Simulation summary

Formula  System  Functional  Remark  Result
the gas-phase abstraction Ru(EtCp)2 + OH → Ru(cyclo[C(CH2CH2)CHCHCHCH])(EtCp) + H2O  -  PW6B95-D3(BJ)//ωB97X-D3(BJ)  the same calculation in ωB97M-V missed its lab check on transition metals' reaction enthalpies  heat of reaction ΔH at 298 K -69.0 kJ/mol
gas-phase reaction Si(nBu)(NMe2)3 → SiH(NMe2)3 + C4H8  C4H8: 1-butene  r²SCAN-D4//PBE0-D3(BJ)  not checked against measurements  heat of reaction at 298 K (ΔH, negative if exothermic) 121.7 kJ/mol
the gas-phase reaction Zn(NiPr2)2 → ZnH(NiPr2) + iPrN=CMe2  -  ωB97M-V//PBE0-D3(BJ)  not checked against measurements  heat of reaction at 298 K (ΔH, negative if exothermic) 86.8 kJ/mol; ΔG (298 K, 1 bar) 27 kJ/mol; ΔG (500 K, 1 bar) -17 kJ/mol; ΔG (700 K, 1 bar) -61 kJ/mol
vapor-phase conversion of AlH(CH3)2 and SiH2Cl2 into AlH(CH3)Cl and SiH2ClCH3 by exchange of ligands  -  ωB97M-V//ωB97X-D3(BJ)  not checked against measurements  heat of reaction ΔH at 298 K -81.9 kJ/mol; ΔG_r at 1 bar and 100 °C -82.6 kJ/mol; ΔG_r at 1 bar and 200 °C -83.2 kJ/mol; ΔG_r at 1 bar and 300 °C -83.7 kJ/mol; ΔG_r at 1 bar and 400 °C -84.3 kJ/mol
vapor-phase conversion of MoOCl4 and Al(C2H5)3 into MoO(C2H5)Cl3 and Al(C2H5)2Cl by exchange of ligands  -  r²SCAN-D4//ωB97X-D3(BJ)  not checked against measurements  heat of reaction ΔH at 298 K -95.3 kJ/mol
the gas-phase reaction Al(CH2CHCH2)I2 → Al(CH2CHCH)I + HI  -  RPBE//PBE0-D3(BJ)  not checked against measurements  ΔH_rxn at 298 K 198.4 kJ/mol
gas-phase reaction W((CH3)3CN)2(N(CH3)2)2 → W((CH3)3CN)(N(CH3)2)2 + (CH3)3CN  -  ωB97M(2)//PBE0-D3(BJ)  not checked against measurements; a species has a lower, rearranged form  ΔH_rxn at 298 K 527.0 kJ/mol
the gas-phase protolysis Cu(iPr-amd) + HCl → CuCl + HiPr-amd  HiPr-amd: N,N'-diisopropylacetamidine, iPr-amd: N,N'-diisopropylacetamidinate  ωB97M-V//ωB97X-D3(BJ)  this method missed its lab check on transition metals' reaction enthalpies  heat of reaction ΔH at 298 K -71.7 kJ/mol; ΔG_r at 1 bar and 100 °C -77.9 kJ/mol; ΔG_r at 1 bar and 200 °C -79.7 kJ/mol; ΔG_r at 1 bar and 300 °C -81.5 kJ/mol; ΔG_r at 1 bar and 400 °C -83.2 kJ/mol
the gas-phase abstraction SiH(CH3)3 + H → Si(CH3)3 + H2  -  r²SCAN-D4//ωB97X-D3(BJ)  -  heat of reaction ΔH at 298 K -51.7 kJ/mol
homogeneous gas reaction in which Co(CO)2(NO) oxidatively adds Si2H6 to afford Co(SiH3)2(CO)2(NO)  -  PBE0-D3(BJ)//ωB97X-D3(BJ)  the same calculation in ωB97M-V missed its lab check on transition metals' reaction enthalpies; spin-contaminated; the path may end in a higher isomer of the product  heat of reaction ΔH at 298 K -82.9 kJ/mol
the gas-phase reaction CH3CCH → CH2CCH + H  -  CCSD(T)//PBE0-D3(BJ)  -  ΔH_rxn at 298 K 382.7 kJ/mol
gas-phase reaction Bi(OMe)3 + NH3 → Bi(NH2)(OMe)2 + MeOH  -  ωB97M(2)//PBE0-D3(BJ)  not checked against measurements  heat of reaction at 298 K (ΔH, negative if exothermic) 35.5 kJ/mol
vapor-phase conversion of SiBr4 and AlCl3 into SiBr3Cl and AlBrCl2 by exchange of ligands  -  PBE0-D3(BJ)//ωB97X-D3(BJ)  not checked against measurements  heat of reaction ΔH at 298 K -4.1 kJ/mol
gas-phase reaction Hf(CH3O)3Cp + Si(OH)2(OSiH3)2 → Hf(OSi(OH)(OSiH3)2)(CH3O)3 + CpH  second reactant: a molecular model of a geminal silanol; surface modeled: silica  r²SCAN-D4//ωB97X-D3(BJ)  not checked against measurements  heat of reaction ΔH at 298 K -21.0 kJ/mol
the gas-phase reaction SiHMe3 + HF → SiMe3F + H2  -  r²SCAN-D4//PBE0-D3(BJ)  -  heat of reaction at 298 K (ΔH, negative if exothermic) -147.8 kJ/mol
gas-phase reaction SnEt4 → SnHEt3 + C2H4  -  CCSD(T)//PBE0-D3(BJ)  not checked against measurements  heat of reaction at 298 K (ΔH, negative if exothermic) 106.7 kJ/mol
gas-phase reaction Zn(OMe)2 + H2O → Zn(OH)(OMe) + MeOH  -  ωB97M-V//PBE0-D3(BJ)  not checked against measurements  heat of reaction at 298 K (ΔH, negative if exothermic) -7.9 kJ/mol; ΔG (298 K, 1 bar) -14 kJ/mol; ΔG (500 K, 1 bar) -19 kJ/mol; ΔG (700 K, 1 bar) -25 kJ/mol
formation of RuOF3 and CH3F from RuOF4 and CH3 via gas-phase abstraction  -  CCSD(T)//ωB97X-D3(BJ)  the same calculation in ωB97M-V missed its lab check on transition metals' reaction enthalpies  heat of reaction ΔH at 298 K -168.0 kJ/mol
gas-phase reaction between ZrCl4 and SiF2 yielding the insertion product Zr(SiClF2)Cl3  -  r²SCAN-D4//ωB97X-D3(BJ)  the same calculation in ωB97M-V missed its lab check on transition metals' reaction enthalpies; the bond is only partly broken in the product  heat of reaction ΔH at 298 K -43.3 kJ/mol
gas-phase reaction SiH3OC(CF3)(CHC(CF3)(O)) → SiHOC(CF3)(CHC(CF3)(O)) + H2  -  RPBE//PBE0-D3(BJ)  not checked against measurements; a ground state's spin is unsure  ΔH_rxn at 298 K 91.1 kJ/mol
gas-phase reaction Al(N(CH3)2)2(MeCp) → Al(cyclo[C(CH2)CHCHCHCH])(N(CH3)2) + HN(CH3)2  -  r²SCAN-D4//PBE0-D3(BJ)  not checked against measurements  ΔH_rxn at 298 K 224.7 kJ/mol
gas-phase reaction Sc(OiPr)3 → Sc(OH)(OiPr)2 + propene  -  ωB97M-V//PBE0-D3(BJ)  not checked against measurements  heat of reaction at 298 K (ΔH, negative if exothermic) 63.8 kJ/mol; ΔG (298 K, 1 bar) 10 kJ/mol; ΔG (500 K, 1 bar) -29 kJ/mol; ΔG (700 K, 1 bar) -68 kJ/mol
gas-phase reaction Hf(OEt)4 + HF → HfF(OEt)3 + EtOH  -  ωB97M-V//PBE0-D3(BJ)  not checked against measurements  heat of reaction at 298 K (ΔH, negative if exothermic) -47.9 kJ/mol; ΔG (298 K, 1 bar) -53 kJ/mol; ΔG (500 K, 1 bar) -59 kJ/mol; ΔG (700 K, 1 bar) -65 kJ/mol
gas-phase reaction BiH2(NiPr2) → BiH2(NHiPr) + propene  -  PBE0-D3(BJ)  not checked against measurements  heat of reaction at 298 K (ΔH, negative if exothermic) 70.6 kJ/mol; ΔS of reaction at T = 298 K and p = 1 bar 189 J/(mol K)
vapor-phase conversion of SnCl4 and Al(C2H5)3 into Sn(C2H5)Cl3 and Al(C2H5)2Cl by exchange of ligands  -  ωB97M-V//ωB97X-D3(BJ)  not checked against measurements  heat of reaction ΔH at 298 K -118.2 kJ/mol; ΔG_r at 1 bar and 100 °C -125.3 kJ/mol; ΔG_r at 1 bar and 200 °C -127.2 kJ/mol; ΔG_r at 1 bar and 300 °C -129.0 kJ/mol; ΔG_r at 1 bar and 400 °C -130.9 kJ/mol
the gas-phase reaction Rh(hfac)(cod) + NH3 → Rh(NH2)(cod) + Hhfac  cod: 1,5-cyclooctadiene, hfac: hexafluoroacetylacetonato  PBE0-D3(BJ)  not checked against measurements  heat of reaction at 298 K (ΔH, negative if exothermic) 196.0 kJ/mol; ΔS of reaction at T = 298 K and p = 1 bar 59 J/(mol K)
gas-phase oxidative addition Ru(Me-amd)2(CO) + HCl → RuH(Me-amd)2Cl(CO)  Me-amd: N,N'-dimethylacetamidinate  PW6B95-D3(BJ)//ωB97X-D3(BJ)  the same calculation in ωB97M-V missed its lab check on transition metals' reaction enthalpies; a species has a lower, rearranged form  heat of reaction ΔH at 298 K -59.2 kJ/mol
gas-phase reaction CH3NHCN → CH2NCN + H2  -  r²SCAN-D4//PBE0-D3(BJ)  not checked against measurements  ΔH_rxn at 298 K 123.8 kJ/mol
gas-phase reaction MnCp2 + HF → MnCpF + CpH  -  ωB97M(2)//PBE0-D3(BJ)  not checked against measurements; a ground state's spin is unsure  heat of reaction at 298 K (ΔH, negative if exothermic) -10.3 kJ/mol
homogeneous gas reaction in which CuCl oxidatively adds HI to afford CuHClI  -  r²SCAN-D4//ωB97X-D3(BJ)  the same calculation in ωB97M-V missed its lab check on transition metals' reaction enthalpies; a species has a lower, rearranged form; a species is a high-lying triplet, not what would really form  heat of reaction ΔH at 298 K 47.2 kJ/mol
the gas-phase reaction Al(CH3)BrCl → Al(CH3)Br + Cl  -  r²SCAN-D4//PBE0-D3(BJ)  not checked against measurements  ΔH_rxn at 298 K 485.5 kJ/mol
gas-phase reaction CoCp(CO)2 + SiH(NH2)3 → CoH(CO)2 + Si(NH2)3(cyclo[CHCHCHCHCH])  second reactant: a molecular model of a hydride on nitride; surface modeled: silicon nitride  r²SCAN-D4//ωB97X-D3(BJ)  not checked against measurements  heat of reaction ΔH at 298 K 232.7 kJ/mol